Task: estimate the HSE06 result for Al2SiTe6 in C2/c.
Answer: calculated band-gap energy 1.90 eV

Q: What does HSE06 give for Tl3NpSn2Se6 in C2/m?
A: The calculated band-gap energy is 0.00 eV.

Task: estimate the HSE06 result for BiAsTeSe2 in R3m.
Answer: calculated band-gap energy 0.69 eV

Task: estimate the HSE06 result for Na5CoO2S in P4/mmm.
Answer: calculated band-gap energy 2.77 eV

Q: What does HSE06 give for RbRhSe2 in R-3m?
A: The calculated band-gap energy is 1.78 eV.

Q: What does r2SCAN give for Zr3NiAl3Ge2 in P-62m?
A: The calculated band-gap energy is 0.00 eV.

Task: estimate the HSE06 result for TlEu2Br6 in P-31m.
Answer: calculated band-gap energy 0.00 eV

Task: estimate the HSE06 result for C12H22Er2O23 in P1 (remark: 4f levels left out).
Answer: calculated band-gap energy 6.41 eV